{"compound": "Ti3WRh2", "space_group": "P4/mmm", "method": "r²SCAN", "unscreened plasma frequency [eV]": 4.07, "Fermi velocity v_F (rms) [×10⁵ m/s]": 4.11, "figure of merit ρ_0λ [×10⁻¹⁶ Ω m²]": 12.7, "minimum plasma frequency [eV]": 3.09, "maximum plasma frequency [eV]": 4.48, "resistivity × MFP along the best axis [×10⁻¹⁶ Ω m²]": 10.4}
{"compound": "Al1 La1 Pd6", "space_group": "P4/mmm", "method": "r²SCAN", "unscreened plasma frequency [eV]": 3.11, "Fermi velocity v_F (rms) [×10⁵ m/s]": 3.90, "figure of merit ρ_0λ [×10⁻¹⁶ Ω m²]": 23.9, "minimum plasma frequency [eV]": 3.03, "maximum plasma frequency [eV]": 3.25, "resistivity × MFP along the best axis [×10⁻¹⁶ Ω m²]": 22.4}
{"compound": "In1 Sc1 Zr2", "space_group": "P4/mmm", "method": "r²SCAN", "unscreened plasma frequency [eV]": 2.90, "Fermi velocity v_F (rms) [×10⁵ m/s]": 2.88, "figure of merit ρ_0λ [×10⁻¹⁶ Ω m²]": 18.5, "minimum plasma frequency [eV]": 2.67, "maximum plasma frequency [eV]": 3.01, "resistivity × MFP along the best axis [×10⁻¹⁶ Ω m²]": 16.9}
{"compound": "Cu4 In1 Mn2 Sn1", "space_group": "R-3m", "method": "r²SCAN", "unscreened plasma frequency [eV]": 6.42, "Fermi velocity v_F (rms) [×10⁵ m/s]": 9.53, "figure of merit ρ_0λ [×10⁻¹⁶ Ω m²]": 12.3, "minimum plasma frequency [eV]": 6.33, "maximum plasma frequency [eV]": 6.46, "resistivity × MFP along the best axis [×10⁻¹⁶ Ω m²]": 12.1}
{"compound": "Sb1 Y2 Zn1", "space_group": "Amm2", "method": "r2SCAN+rVV10", "unscreened plasma frequency [eV]": 3.11, "Fermi velocity v_F (rms) [×10⁵ m/s]": 3.87, "figure of merit ρ_0λ [×10⁻¹⁶ Ω m²]": 20.3, "minimum plasma frequency [eV]": 2.21, "maximum plasma frequency [eV]": 4.05, "resistivity × MFP along the best axis [×10⁻¹⁶ Ω m²]": 11.7}
{"compound": "HfAuZn2", "space_group": "P4/mmm", "method": "r²SCAN", "unscreened plasma frequency [eV]": 6.35, "Fermi velocity v_F (rms) [×10⁵ m/s]": 6.65, "figure of merit ρ_0λ [×10⁻¹⁶ Ω m²]": 8.64, "minimum plasma frequency [eV]": 4.76, "maximum plasma frequency [eV]": 7.00, "resistivity × MFP along the best axis [×10⁻¹⁶ Ω m²]": 7.12}
{"compound": "L10 PdZn", "space_group": "P4/mmm", "method": "r²SCAN", "unscreened plasma frequency [eV]": 7.45, "Fermi velocity v_F (rms) [×10⁵ m/s]": 12.1, "figure of merit ρ_0λ [×10⁻¹⁶ Ω m²]": 10.9, "minimum plasma frequency [eV]": 6.36, "maximum plasma frequency [eV]": 9.26, "resistivity × MFP along the best axis [×10⁻¹⁶ Ω m²]": 7.24}
{"compound": "Ge5 La1", "space_group": "Immm", "method": "r²SCAN", "unscreened plasma frequency [eV]": 6.13, "Fermi velocity v_F (rms) [×10⁵ m/s]": 8.44, "figure of merit ρ_0λ [×10⁻¹⁶ Ω m²]": 12.0, "minimum plasma frequency [eV]": 4.59, "maximum plasma frequency [eV]": 6.78, "resistivity × MFP along the best axis [×10⁻¹⁶ Ω m²]": 10.2}
{"compound": "Ge1 Mg1 Sc1", "space_group": "Pnma", "method": "r²SCAN", "unscreened plasma frequency [eV]": 2.97, "Fermi velocity v_F (rms) [×10⁵ m/s]": 3.54, "figure of merit ρ_0λ [×10⁻¹⁶ Ω m²]": 21.0, "minimum plasma frequency [eV]": 2.44, "maximum plasma frequency [eV]": 3.23, "resistivity × MFP along the best axis [×10⁻¹⁶ Ω m²]": 18.9}
{"compound": "Co1 Cr1 Ir2", "space_group": "Cmcm", "method": "r²SCAN", "unscreened plasma frequency [eV]": 4.65, "Fermi velocity v_F (rms) [×10⁵ m/s]": 4.16, "figure of merit ρ_0λ [×10⁻¹⁶ Ω m²]": 10.3, "minimum plasma frequency [eV]": 4.33, "maximum plasma frequency [eV]": 4.97, "resistivity × MFP along the best axis [×10⁻¹⁶ Ω m²]": 8.84}
{"compound": "Hf1 Pd6 Zr5", "space_group": "C2/m", "method": "r²SCAN", "unscreened plasma frequency [eV]": 3.28, "Fermi velocity v_F (rms) [×10⁵ m/s]": 3.40, "figure of merit ρ_0λ [×10⁻¹⁶ Ω m²]": 17.1, "minimum plasma frequency [eV]": 2.38, "maximum plasma frequency [eV]": 3.95, "resistivity × MFP along the best axis [×10⁻¹⁶ Ω m²]": 11.9}
{"compound": "Au2 In1 Te3", "space_group": "Cc", "method": "r2SCAN+rVV10", "unscreened plasma frequency [eV]": 2.85, "Fermi velocity v_F (rms) [×10⁵ m/s]": 5.13, "figure of merit ρ_0λ [×10⁻¹⁶ Ω m²]": 33.0, "minimum plasma frequency [eV]": 2.53, "maximum plasma frequency [eV]": 3.27, "resistivity × MFP along the best axis [×10⁻¹⁶ Ω m²]": 24.9}
{"compound": "NdZn", "space_group": "Pm-3m", "method": "r²SCAN", "unscreened plasma frequency [eV]": 4.32, "Fermi velocity v_F (rms) [×10⁵ m/s]": 4.04, "figure of merit ρ_0λ [×10⁻¹⁶ Ω m²]": 12.9}
{"compound": "Al1 Pt1 Ti1", "space_group": "P-62c", "method": "r²SCAN", "unscreened plasma frequency [eV]": 1.46, "Fermi velocity v_F (rms) [×10⁵ m/s]": 1.67, "figure of merit ρ_0λ [×10⁻¹⁶ Ω m²]": 42.1, "minimum plasma frequency [eV]": 1.11, "maximum plasma frequency [eV]": 1.97, "resistivity × MFP along the best axis [×10⁻¹⁶ Ω m²]": 26.5}
{"compound": "YTiFe10", "space_group": "Pmmm", "method": "r²SCAN", "unscreened plasma frequency [eV]": 4.04, "Fermi velocity v_F (rms) [×10⁵ m/s]": 3.99, "figure of merit ρ_0λ [×10⁻¹⁶ Ω m²]": 14.5, "minimum plasma frequency [eV]": 3.65, "maximum plasma frequency [eV]": 4.42, "resistivity × MFP along the best axis [×10⁻¹⁶ Ω m²]": 11.6}
{"compound": "Y2Ga2Al", "space_group": "C2/m", "method": "r²SCAN", "unscreened plasma frequency [eV]": 2.31, "Fermi velocity v_F (rms) [×10⁵ m/s]": 3.08, "figure of merit ρ_0λ [×10⁻¹⁶ Ω m²]": 31.4, "minimum plasma frequency [eV]": 2.26, "maximum plasma frequency [eV]": 2.36, "resistivity × MFP along the best axis [×10⁻¹⁶ Ω m²]": 28.4}
{"compound": "La3 Pd12 Y1", "space_group": "P4/mmm", "method": "r²SCAN", "unscreened plasma frequency [eV]": 4.22, "Fermi velocity v_F (rms) [×10⁵ m/s]": 7.18, "figure of merit ρ_0λ [×10⁻¹⁶ Ω m²]": 20.3, "minimum plasma frequency [eV]": 4.19, "maximum plasma frequency [eV]": 4.28, "resistivity × MFP along the best axis [×10⁻¹⁶ Ω m²]": 19.6}
{"compound": "Al3 Nb1 Sc6", "space_group": "P21/m", "method": "r²SCAN", "unscreened plasma frequency [eV]": 1.41, "Fermi velocity v_F (rms) [×10⁵ m/s]": 1.40, "figure of merit ρ_0λ [×10⁻¹⁶ Ω m²]": 37.4, "minimum plasma frequency [eV]": 1.24, "maximum plasma frequency [eV]": 1.62, "resistivity × MFP along the best axis [×10⁻¹⁶ Ω m²]": 28.7}
{"compound": "Ag4 Ba2 Bi3 Ge1", "space_group": "P-4m2", "method": "r2SCAN+rVV10", "unscreened plasma frequency [eV]": 3.51, "Fermi velocity v_F (rms) [×10⁵ m/s]": 5.66, "figure of merit ρ_0λ [×10⁻¹⁶ Ω m²]": 24.4, "minimum plasma frequency [eV]": 2.34, "maximum plasma frequency [eV]": 3.96, "resistivity × MFP along the best axis [×10⁻¹⁶ Ω m²]": 19.7}
{"compound": "VNi5Pt6", "space_group": "Cmmm", "method": "r²SCAN", "unscreened plasma frequency [eV]": 4.41, "Fermi velocity v_F (rms) [×10⁵ m/s]": 3.46, "figure of merit ρ_0λ [×10⁻¹⁶ Ω m²]": 10.3, "minimum plasma frequency [eV]": 4.14, "maximum plasma frequency [eV]": 4.57, "resistivity × MFP along the best axis [×10⁻¹⁶ Ω m²]": 9.62}
{"compound": "Au1 Ca1 Sr1", "space_group": "I4mm", "method": "r²SCAN", "unscreened plasma frequency [eV]": 4.57, "Fermi velocity v_F (rms) [×10⁵ m/s]": 5.94, "figure of merit ρ_0λ [×10⁻¹⁶ Ω m²]": 15.5, "minimum plasma frequency [eV]": 4.48, "maximum plasma frequency [eV]": 4.62, "resistivity × MFP along the best axis [×10⁻¹⁶ Ω m²]": 14.8}
{"compound": "Ge3 Sc10 Te3", "space_group": "P-62m", "method": "r²SCAN", "unscreened plasma frequency [eV]": 2.05, "Fermi velocity v_F (rms) [×10⁵ m/s]": 2.56, "figure of merit ρ_0λ [×10⁻¹⁶ Ω m²]": 33.6, "minimum plasma frequency [eV]": 1.79, "maximum plasma frequency [eV]": 2.51, "resistivity × MFP along the best axis [×10⁻¹⁶ Ω m²]": 24.5}
{"compound": "Al1 Mg1 Ni1", "space_group": "Pnma", "method": "r²SCAN", "unscreened plasma frequency [eV]": 5.61, "Fermi velocity v_F (rms) [×10⁵ m/s]": 6.58, "figure of merit ρ_0λ [×10⁻¹⁶ Ω m²]": 11.0, "minimum plasma frequency [eV]": 5.07, "maximum plasma frequency [eV]": 6.05, "resistivity × MFP along the best axis [×10⁻¹⁶ Ω m²]": 9.39}
{"compound": "Fe2AlB2 MAB phase", "method": "r²SCAN", "unscreened plasma frequency [eV]": 3.53, "Fermi velocity v_F (rms) [×10⁵ m/s]": 5.80, "figure of merit ρ_0λ [×10⁻¹⁶ Ω m²]": 24.2, "minimum plasma frequency [eV]": 2.58, "maximum plasma frequency [eV]": 4.24, "resistivity × MFP along the best axis [×10⁻¹⁶ Ω m²]": 17.0}